Computed values

According to DFT-r2SCAN, antimony at the gallium position in indium gallium zinc oxide (ZnInGaO4) (R3m, No. 160) (ordered host, defect in charge state +2) has a distance from Sb to O (the 3 nearest O) of 1.93 Å, a stretching force constant between Sb and O (the 3 nearest O) of 18.0 eV/Å², a distance from Sb to O (the 4th to 5th nearest O) of 1.96 Å and a stretching force constant between Sb and O (the 4th to 5th nearest O) of 14.7 eV/Å².